First-principles data

## bilayer GaSe (parallel, AbbA BccB → AbbA CaaC sliding), under a vertical pressure of 1 GPa, sites lettered from the bottom, anions in capitals
rev-vdW-DF2 results
remark: not checked against measurements
lattice constant (fixed at the lone layer's): 3.783 Å
change in the electrostatic potential step (vacuum above minus below): 67.4 mV
switchable 2D polarization (half the magnitude of the change in the vertical dipole per area): 0.298 pC/m
2D elastic constant C11 of one layer: 72.4 N/m
2D elastic constant C12 of one layer: 16.2 N/m

## a bilayer of H-MoSTe (S-Mo-Te from the bottom) sliding from AbA BaB to AbA CbC stacking, sites lettered from the bottom, anions in capitals
optB86b-vdW results
remark: not checked against measurements
lattice constant (fixed at the lone layer's): 3.339 Å

## parallel bilayer MoSi2N4, AbBcBbA BcCaCcB → AbBcBbA CaAbAaC sliding, at +4% biaxial strain, sites lettered from the bottom, anions in capitals
r2SCAN+rVV10 results
remark: not checked against measurements
lattice constant (fixed at the lone layer's with this strain): 3.007 Å
change in the electrostatic potential step (vacuum above minus below): -400.0 mV
switchable 2D polarization (half the magnitude of the change in the vertical dipole per area): 1.771 pC/m
interlayer binding energy: 26.65 meV/Å²
sliding barrier: 17.11 meV per unit cell
sliding barrier per area: 2.185 meV/Å²

## monolayer GaInTe3 in the α-In2Se3 structure with atomic sequence Te–Ga–Te–In–Te from bottom to top, relaxed from a polar start, fourfold metal below and sixfold above
DFT (r2SCAN) results
remark: not checked against measurements
lattice constant: 4.250 Å
thickness between its outer atomic planes: 7.06 Å
height of the middle anion above the metals' mean: 0.358 Å
out-of-plane 2D polarization (positive upward): -8.72 pC/m
electrostatic potential step (vacuum above minus below): -0.984 V

## CdI2-type ZnI2 antiparallel bilayer on the sliding pathway from AbC AcB to AbC BaC, sites lettered from the bottom, anions in capitals
optB86b-vdW results
remark: not checked against measurements
lattice constant (fixed at the lone layer's): 4.030 Å
change in the electrostatic potential step (vacuum above minus below): -16.1 mV
switchable 2D polarization (half the magnitude of the change in the vertical dipole per area): 0.071 pC/m
2D elastic constant C11 of one layer: 35.9 N/m
2D elastic constant C12 of one layer: 14.3 N/m

## WSSe bilayer undergoing AbA BcB → AbA CaC interlayer sliding, layers S-W-Se (lower) and Se-W-S (upper) counted from the bottom, at -2% biaxial strain, sites lettered from the bottom, anions in capitals
r2SCAN+rVV10 results
remark: not checked against measurements
lattice constant (fixed at the lone layer's with this strain): 3.172 Å
magnitude of the electrostatic potential step across a lone WSSe layer on this lattice: 0.736 V
change in the electrostatic potential step (vacuum above minus below): 57.3 mV
switchable 2D polarization (half the magnitude of the change in the vertical dipole per area): 0.254 pC/m
interlayer binding energy: 21.93 meV/Å²
sliding barrier: 11.61 meV per unit cell

## parallel bilayer of Bi2SeTe2 sliding from AbCaB CaBcA to AbCaB AbCaB stacking, sites lettered from the bottom, anions in capitals
DFT-LDA results
remark: not checked against measurements
lattice constant (fixed at the lone layer's): 4.226 Å
sliding barrier (out of AbCaB CaBcA stacking): 68.05 meV per unit cell
sliding barrier per area (out of AbCaB CaBcA stacking): 4.399 meV/Å²
sliding barrier (out of AbCaB AbCaB stacking): 13.58 meV per unit cell
peak interlayer shear stress (out of AbCaB CaBcA stacking): 837 MPa

## monolayer CuInP2Se6 in the CuInP2S6 structure, at +4% biaxial strain, relaxed from a polar start, dipole pointing up
DFT (r2SCAN) results
remark: not checked against measurements
lattice constant: 6.705 Å
thickness between its outer atomic planes: 3.47 Å
out-of-plane 2D polarization (positive upward): 3.42 pC/m
electrostatic potential step (vacuum above minus below): 0.386 V
mean in-plane 2D stress (positive if tensile): 2.54 N/m

## parallel bilayer heterojunction with GaSe beneath MgBr2 sliding into the AbbA CaB state from the AbbA BcA state, sites lettered from the bottom, anions in capitals, strained to a common lattice
rev-vdW-DF2 results
remark: not checked against measurements
lattice constant: 3.800 Å
change in the electrostatic potential step (vacuum above minus below): 17.5 mV
switchable 2D polarization (half the magnitude of the change in the vertical dipole per area): 0.077 pC/m

## bilayer of GaSe-type Ga2SSe (S-Ga-Ga-Se from the bottom) on GaSe sliding from AbbA BccB to AbbA CaaC stacking, sites lettered from the bottom, anions in capitals, strained to a common lattice
rev-vdW-DF2 results
remark: not checked against measurements
lattice constant: 3.736 Å
change in the electrostatic potential step (vacuum above minus below): 30.0 mV
switchable 2D polarization (half the magnitude of the change in the vertical dipole per area): 0.133 pC/m

## a bilayer of H-MoSeTe (Te-Mo-Se from the bottom) on H-MoSeTe (Se-Mo-Te from the bottom) sliding from AbA BaB to AbA CbC stacking, sites lettered from the bottom, anions in capitals
r2SCAN+rVV10 results
remark: not checked against measurements
lattice constant (fixed at the lone layer's): 3.418 Å
magnitude of the electrostatic potential step across a lone H-MoSeTe layer on this lattice: 0.788 V
interlayer binding energy (in AbA BaB stacking): 22.31 meV/Å²
sliding barrier (out of AbA BaB stacking): 40.70 meV per unit cell
sliding barrier per area (out of AbA BaB stacking): 4.022 meV/Å²
sliding barrier (out of AbA CbC stacking): 0.92 meV per unit cell